First-principles data

## AgCd3VO6 in #167
PBE+U results
a-axis length: 9.324 Å
lattice constant c: 11.80 Å

## SrNi5 in #191
DFT (PBE) results
computed bandgap energy: 0.0 eV